Formula  Theory  Remark  Reaction energy for separately adsorbed reactants and products [eV]
AlCl* -> Al* + Cl* on Al/Rh-terminated RhAl (110)  optB88-vdW//rev-vdW-DF2  this method puts whole depositions too far uphill  0.82